Computed values

Crystal & Space group & Method & Result \\
\hline
RbNa$_2$AgS$_2$ & No. 58 & HSE & shear modulus (Hill average) 7.29 GPa; Young's modulus (Hill average) 18.85 GPa; highest zone-centre vibration of the computed cell 349.8 cm⁻¹; Poisson's ratio (Hill average) 0.292; longitudinal speed of sound in a polycrystal 2.943 km/s; transverse speed of sound in a polycrystal 1.595 km/s \\
GaAlBSb$_3$ & No. 44 & MACE-MPA-0 (machine-learned potential) & shear modulus (Hill average) 24.58 GPa; Young's modulus (Hill average) 64.96 GPa; Poisson's ratio (Hill average) 0.322; Vickers hardness (empirical estimate) 3.711 GPa; longitudinal speed of sound in a polycrystal 4.279 km/s; transverse speed of sound in a polycrystal 2.194 km/s \\
MgCdHgSe3 & Cm & PET-MAD-S 1.6+D3(BJ) (machine-learned potential) & shear modulus (Hill average) 15.05 GPa; Young's modulus (Hill average) 40.98 GPa; Poisson's ratio (Hill average) 0.361; longitudinal speed of sound in a polycrystal 3.477 km/s; transverse speed of sound in a polycrystal 1.621 km/s; elastic Debye temperature 179.5 K \\
In3Al2P4Bi & R3m & PET-MAD-S 1.6 (machine-learned potential) & shear modulus (Hill average) 28.93 GPa; Young's modulus (Hill average) 75.13 GPa; elastic constant C11 103.6 GPa; elastic constant C12 42.05 GPa; elastic constant C13 37.19 GPa; elastic constant C33 119.5 GPa \\
ZnCd$_3$Se$_2$Te$_2$ & No. 38 & PET-MAD-S 1.6 (machine-learned potential) & shear modulus (Hill average) 16.31 GPa; Young's modulus (Hill average) 43.53 GPa; Poisson's ratio (Hill average) 0.335; longitudinal speed of sound in a polycrystal 3.424 km/s; transverse speed of sound in a polycrystal 1.708 km/s; elastic Debye temperature 183.0 K \\
Sc$_2$Br$_4$ICl & No. 8 & PET-OMat-S+D3(BJ) (machine-learned potential) & shear modulus (Hill average) 7.95 GPa; Young's modulus (Hill average) 20.18 GPa; highest zone-centre vibration of the computed cell 303.5 cm⁻¹; energy of mixing from ScBr2I and ScBr2Cl in the C2/m structure 2.814 meV/atom; Poisson's ratio (Hill average) 0.270 \\
Fe$_5$Ir & No. 12 & MACE-MPA-0 (machine-learned potential) & shear modulus (Hill average) 88.12 GPa; Young's modulus (Hill average) 230.3 GPa; Poisson's ratio (Hill average) 0.307; longitudinal speed of sound in a polycrystal 5.506 km/s; transverse speed of sound in a polycrystal 2.908 km/s; elastic Debye temperature 416.8 K \\
Ba$_2$PbV$_6$O$_{18}$ & No. 21 & HISS & shear modulus (Hill average) 21.82 GPa; Young's modulus (Hill average) 58.09 GPa; highest zone-centre vibration of the computed cell 1073 cm⁻¹; Poisson's ratio (Hill average) 0.332; longitudinal speed of sound in a polycrystal 4.472 km/s; transverse speed of sound in a polycrystal 2.245 km/s \\
CsAgAsCl6 & C2 & GGA-PBEsol & shear modulus (Hill average) 3.45 GPa; Young's modulus (Hill average) 9.46 GPa; Poisson's ratio (Hill average) 0.372; longitudinal speed of sound in a polycrystal 2.377 km/s; transverse speed of sound in a polycrystal 1.073 km/s; elastic Debye temperature 112.8 K \\
NbFe$_4$ & No. 139 & PET-OMat-S (machine-learned potential) & shear modulus (Hill average) 59.49 GPa; Young's modulus (Hill average) 160.1 GPa; elastic constant C11 220.5 GPa; elastic constant C12 137.9 GPa; elastic constant C13 149.8 GPa; elastic constant C33 247.1 GPa \\
Al$_2$S$_2$Se & No. 44 & PET-OMAD-S (machine-learned potential) & shear modulus (Hill average) 24.14 GPa; Young's modulus (Hill average) 58.88 GPa; Poisson's ratio (Hill average) 0.220; longitudinal speed of sound in a polycrystal 4.772 km/s; transverse speed of sound in a polycrystal 2.860 km/s; elastic Debye temperature 335.3 K \\
ordered Mg$_{0.4}$Zn$_{0.6}$O & No. 119 & PET-OMAD-S+D3(BJ) (machine-learned potential) & shear modulus (Hill average) 40.35 GPa; Young's modulus (Hill average) 110.3 GPa; elastic constant C11 211.1 GPa; elastic constant C12 80.97 GPa; elastic constant C13 124.2 GPa; elastic constant C33 161.6 GPa \\
CaCu$_2$In & No. 51 & SevenNet-l3i5 (machine-learned potential) & shear modulus (Hill average) 18.32 GPa; Young's modulus (Hill average) 49.83 GPa; Poisson's ratio (Hill average) 0.360; longitudinal speed of sound in a polycrystal 3.746 km/s; transverse speed of sound in a polycrystal 1.754 km/s; elastic Debye temperature 217.8 K \\
SbAs$_3$S$_2$Se$_4$ & No. 8 & rVV10 & shear modulus (Hill average) 19.87 GPa; Young's modulus (Hill average) 48.58 GPa; highest zone-centre vibration of the computed cell 241.2 cm⁻¹; Poisson's ratio (Hill average) 0.222 \\
BaRuAs & No. 129 & MACE-MPA-0 (machine-learned potential) & shear modulus (Hill average) 12.54 GPa; Young's modulus (Hill average) 32.82 GPa; elastic constant C11 91.48 GPa; elastic constant C12 23.05 GPa; elastic constant C13 9.33 GPa; elastic constant C33 31.03 GPa \\
ScPd$_2$Al$_3$ & No. 191 & PET-OMat-S (machine-learned potential) & shear modulus (Hill average) 58.39 GPa; Young's modulus (Hill average) 150.2 GPa; elastic constant C11 176.9 GPa; elastic constant C12 69.67 GPa; elastic constant C13 84.63 GPa; elastic constant C33 239.3 GPa \\
In$_2$SbTe & No. 123 & PET-OMAD-S (machine-learned potential) & shear modulus (Hill average) 21.46 GPa; Young's modulus (Hill average) 56.17 GPa; elastic constant C11 72.66 GPa; elastic constant C12 52.36 GPa; elastic constant C13 21.06 GPa; elastic constant C33 106.7 GPa \\
La$_2$RuCu$_3$ & No. 166 & SevenNet-0 (machine-learned potential) & shear modulus (Hill average) 17.21 GPa; Young's modulus (Hill average) 48.75 GPa; elastic constant C11 120.3 GPa; elastic constant C12 101.9 GPa; elastic constant C13 72.81 GPa; elastic constant C33 138.4 GPa \\
Cd$_3$HgZn$_2$Te$_3$Se$_3$ & No. 8 & GGA-PBEsol & shear modulus (Hill average) 17.50 GPa; Young's modulus (Hill average) 46.91 GPa; highest zone-centre vibration of the computed cell 206.8 cm⁻¹; energy of mixing from Cd3HgZn2Te6 and Cd3HgZn2Se6 in the Cm structure 10.59 meV/atom; Poisson's ratio (Hill average) 0.340; longitudinal speed of sound in a polycrystal 3.431 km/s \\
Fe$_2$RuGa$_3$ & No. 123 & SevenNet-l3i5 (machine-learned potential) & shear modulus (Hill average) 44.17 GPa; Young's modulus (Hill average) 121.3 GPa; elastic constant C11 197.4 GPa; elastic constant C12 136.5 GPa; elastic constant C13 142.1 GPa; elastic constant C33 198.1 GPa \\
BaCa3Pd & Pm-3m & GGA-PBEsol & shear modulus (Hill average) 12.03 GPa; Young's modulus (Hill average) 31.08 GPa; elastic constant C11 46.67 GPa; elastic constant C12 14.08 GPa; elastic constant C44 9.80 GPa; Drude plasma energy (mean over directions) 2.764 eV \\
Mg$_4$SeO$_3$ & No. 221 & PET-OMAD-S (machine-learned potential) & shear modulus (Hill average) 75.49 GPa; Young's modulus (Hill average) 184.1 GPa; highest zone-centre vibration of the computed cell 552.3 cm⁻¹; Poisson's ratio (Hill average) 0.219; longitudinal speed of sound in a polycrystal 7.533 km/s; transverse speed of sound in a polycrystal 4.518 km/s \\
InAl$_2$NAs$_2$ & No. 156 & PET-OMAD-S (machine-learned potential) & shear modulus (Hill average) 35.77 GPa; Young's modulus (Hill average) 93.28 GPa; elastic constant C11 137.0 GPa; elastic constant C12 53.31 GPa; elastic constant C13 44.13 GPa; elastic constant C33 156.5 GPa \\
Rb$_2$SeBr$_4$ & No. 139 & GGA-PBEsol & shear modulus (Hill average) 6.00 GPa; Young's modulus (Hill average) 15.02 GPa; elastic constant C11 19.44 GPa; elastic constant C12 5.30 GPa; elastic constant C13 6.06 GPa \\